Compound	Space group	Theory	Mixing enthalpy with respect to Pm ScSb3Se4Te2 and Pm ScSb3Se4S2 [meV/atom]
ScSb3Se4TeS	Pm	LDA	21.85